Simulation summary

AgGeInTe4Zn [I-4] was studied in DFT (LDA), where its directional harmonic mean hole mass ⟨1/mh*⟩⁻¹ equals 0.446 m_0.

Within DFT-PBEsol, AsBaK [P-62m] (at the lattice parameters of KBaSb) is found to have a directional harmonic mean hole mass ⟨1/mh*⟩⁻¹ of 0.227 m_0, an elastic modulus C11 of 12.70 GPa, an elastic modulus C12 of 24.60 GPa, an elastic modulus C13 of 3.97 GPa and an elastic modulus C33 of 33.24 GPa.

Within r²SCAN+D3(BJ), hcp Ar [P63/mmc] (at 1 GPa) (remark: doubtful: two programs disagree under rVV10) is found to have a directional harmonic mean hole mass ⟨1/mh*⟩⁻¹ of 2.293 m_0.

Within DFT-PBEsol, silver antimony sulfide (AgSbS2) [Pnma] (at 3 GPa) is found to have a directional harmonic mean hole mass ⟨1/mh*⟩⁻¹ of 1.029 m_0 and a median of the optical transition energies of 3.143 eV.